According to GGA-PBEsol, MoV<sub>3</sub>O<sub>8</sub> (space group #12) has a net magnetic moment μ of 0.3 μ_B/atom.